Calculated properties

Task: estimate the MACE-MPA-0 (machine-learned potential) result for the iron hemiboride(101) surface in I4/mcm, #140 (7.9 Å film).
Answer: surface energy γ 2.74 J/m²

Task: estimate the DFT (PBEsol) result for yttrium orthoniobate in P21, #4 (remark: doubtful: it includes the strain energy of another functional's geometry).
Answer: formation enthalpy -3.19 eV/atom

Task: estimate the PET-OMat-S (machine-learned potential) result for WSiC2 in R3m, #160.
Answer: lowest q = 0 optical phonon frequency ν_opt (minus sign if imaginary) 145.9 cm-1

Task: estimate the DFT (PBEsol) result for a neutral O vacancy (next to 2 Sc and 1 Ta) in wolframite-type ScTaO4 in P2/c (24-atom cell, from the pure elements).
Answer: defect formation energy 6.78 eV

Q: What does DFT (PBEsol) give for the (11-20) surface of YScAlN3 in P3m1 (4.8 Å film)?
A: The CBM depth below vacuum is 2.86 eV.

Q: What does r²SCAN+rVV10 give for an atomically thin sheet of IrTiBr6 in C2, #5 (1 layer)?
A: The net spin moment is 0.12 μB/atom.

Task: estimate the DFT (PBEsol) result for the Au2MnBa(110) surface in P4/mmm, #123 (9.7 Å film).
Answer: electron work function 2.67 eV

Q: What does DFT (PBEsol) give for the (110) surface of zinc-blende GaSb in F-43m (13.0 Å film)?
A: The surface energy γ is 0.56 J/m².

In the lab, TiO2 (P21/c) shows a density of 4.72 g/cm³ (akaogiite).
Q: What does DFT (PBEsol) give for baddeleyite-type titania in P21/c, #14?
A: The length of lattice vector a is 4.780 Å, the unit-cell edge length b is 4.861 Å, the c-axis lattice parameter is 5.002 Å, the volumetric mass density is 4.635 g cm⁻³, the mean NN distance is 1.909 Å and the conventional unit-cell parameter β is 100.1 deg.

Task: estimate the DFT (PBE) result for the Co2Ru(0001) surface in P-3m1, #164 (12.5 Å film).
Answer: electron work function 4.96 eV

Task: estimate the hybrid DFT (HSE06) result for the germanium(001) surface in P43212, #96 (10.7 Å film, hydrogen-capped).
Answer: CBM depth below vacuum 3.69 eV

Task: estimate the CHGNet 0.3.0 (machine-learned potential) result for the cobalt monoaluminide(11-20) surface in R-3m, #166 (6.8 Å film).
Answer: surface energy γ 1.70 J/m²

Q: What does hybrid DFT (HSE06) give for a S-on-Cl substitution (site 2 of 4) in potassium tetrachloridoferrate(III) in P21/c, #14 (1 in 16)?
A: The calculated widest DOS gap near the Fermi level E_F is 2.094 eV, the calculated energy gap between occupied and unoccupied states is 2.094 eV, the cell spin magnetic moment is 19 Bohr magnetons and the maximum site-projected spin moment is 3.882 Bohr magnetons.

Q: What does DFT (PBE) give for the cubic SbNa3(110) surface in Fm-3m, #225 (5.3 Å film)?
A: The surface energy γ is 0.30 J/m².

Task: estimate the vdW-DF-C09 result for the SnNiAg2(100) surface in Pmn21, #31 (4.6 Å film) (remark: doubtful: it includes the strain energy of another functional's geometry).
Answer: surface energy γ 1.22 J/m²

Q: What does DFT (PBEsol) give for a (111) surface slab of metallic rhodium (about 11 Å thick, with Au for the outermost Rh)?
A: The electron work function is 5.29 eV.

Task: estimate the DFT-LDA result for a P-on-S substitution in MnCs2S2 in Ibam, #72 (12.5% P).
Answer: cell spin magnetic moment 19 Bohr magnetons and maximum site-projected spin moment 4.556 Bohr magnetons

Q: What does DFT (PBEsol) give for the Zn2CdTe3(100) surface in I-4m2, #119 (11.0 Å film)?
A: The mean NN distance is 2.633 Å, the slab thickness d between the centres of the outermost atoms is 9.348 Å and the shortest interatomic contact is 2.569 Å.

Task: estimate the DFT (PBEsol) result for In2Sb2Se3Te3 in Imm2, #44.
Answer: density of states within about 0.4 eV of the Fermi energy 0.399 states/eV per atom

Q: What does DFT (PBEsol) give for the (100) surface of Ni3Sn in Pmmn (6.3 Å film)?
A: The electron work function is 4.86 eV.

Task: estimate the DFT (PBE) result for a neutral vacant O site (site 4 of 5) in TiSc2SiO7 in Cm, #8 (33-atom cell).
Answer: mean outward relaxation of the nearest neighbours around the defect -0.010 Å and largest host-atom relaxation distance 0.220 Å

Q: What does RPBE+D3 give for an atomically thin sheet of Bi2Sb2Se3Te3 in Cm, #8 (3 layers) (remark: doubtful)?
A: The CBM depth below vacuum is 4.94 eV.

Q: What does DFT (PBE) give for the AlSc2As3(001) surface in Immm, #71 (17.2 Å film)?
A: The mean NN distance is 2.647 Å, the slab thickness d between the centres of the outermost atoms is 15.61 Å and the shortest interatomic contact is 2.573 Å.

Task: estimate the PBE0@PBE result for the Ca2Cl3Br(11-20) surface in P-6m2, #187 (7.1 Å film).
Answer: CBM depth below vacuum 1.45 eV

Task: estimate the DFT (PBE) result for AlIn2NSb2 in P3m1, #156.
Answer: density of states within about 0.4 eV of the Fermi energy 0.217 states/eV per atom

Q: What does DFT (r2SCAN) give for the LaRbO2(11-20) surface in R-3m, #166 (7.5 Å film) (remark: doubtful: it includes the strain energy of another functional's geometry)?
A: The surface energy γ is 0.80 J/m².

Q: What does PET-OMat-S (machine-learned potential) give for Pb2Si2Ge3C in Fmm2?
A: The volume per atom is 23.5 Å³/atom.

Q: What does DFT (PBE) give for the rubidium graphite(10-10) surface in P6/mmm, #191 (12.9 Å film)?
A: The mean NN distance is 1.630 Å, the slab thickness d between the centres of the outermost atoms is 13.80 Å and the shortest interatomic contact is 1.434 Å.

Task: estimate the DFT-LDA result for SnSiO4 in Pmmm (remark: doubtful: it includes the strain energy of another functional's geometry).
Answer: formation enthalpy -2.32 eV/atom

Task: estimate the DFT (PBEsol) result for ScBiAlGaO6 in R3.
Answer: mean electronic dielectric constant ε_∞ 5.426, long-wavelength refractive index n_∞ averaged over polarisation directions 2.329 and optical anisotropy Δn (n_e − n_o) -0.038

Task: estimate the DFT (PBEsol) result for a (100) film of LiFeAs (about 8 Å thick, with Cd for the outermost Li).
Answer: net spin moment 0.63 μB/atom

Q: What does DFT (PBE) give for the rutile germanium oxide(001) surface (7.2 Å film)?
A: The CBM depth below vacuum is 6.36 eV.